- ScMgGe in P6₃/mmc: PET-OMAD-S (machine-learned potential) E_f -0.49 eV/atom